baddeleyite (zirconium dioxide), fluorine–strontium defect pair (F_O–Sr_Zr), charge 0, spin 1/2, on the O site with 3 Zr at a mean 2.09 Å, about C1 symmetry, nucleus: F with 2 Zr at 2.09 to 2.23 Å and 1 Sr at 2.30 Å, part of the defect, 3.1 Å from the atom with the most spin
functional: r2SCAN on HSE06 geometries
remark: this charge is never the stable one; in a test radical the isotropic part was over 25% off the all-electron value
¹⁹F isotropic hfc constant: -1.24 MHz
anisotropic hf coupling A_aniso of ¹⁹F (A∥ = A_iso + 2A_aniso): 1.66 MHz

theta-Al2O3 (C2/m), F on O's site next to Ga on Al's site, charge 0, spin 1/2, on the Al site with 4 O at a mean 1.77 Å and the O site with 3 Al at a mean 1.83 Å, about Cs symmetry, nucleus: F with 2 Al at 1.85 Å, part of the defect, 2.21 Å from the atom with the most spin
functional: HSE06
remark: this charge is never the stable one; in a test radical the isotropic part was over 25% off the all-electron value
¹⁹F isotropic hfc constant: 1483 MHz
anisotropic hf coupling A_aniso of ¹⁹F (A∥ = A_iso + 2A_aniso): 110 MHz